- P diffusion along the coherent interface of Rh(111) with Ru(0001), matched at 1:1 surface cells, rotated by 0°, Ru strained by -0.6% and -0.6%: DFT (r2SCAN) (remark: this method missed its lab check; an idealized interface) energy penalty for substitutional occupancy by P relative to its most stable state there 0.00 eV, energy difference between the substitutional P–vacancy pair on Rh sites and the most stable state of P there 1.31 eV, E(P interstitial or interstitialcy) − E(most stable P state there) 0.94 eV
- diffusive transport of phosphorus along the Σ3[11̄0](112) symmetric tilt GB in molybdenum (bcc): RPBE (remark: the same calculation in r2SCAN missed its lab check) energy penalty for substitutional occupancy by P relative to its most stable state there 0.00 eV, energy difference between the substitutional P–vacancy pair on Mo sites and the most stable state of P there 2.14 eV, E(P interstitial or interstitialcy) − E(most stable P state there) 1.74 eV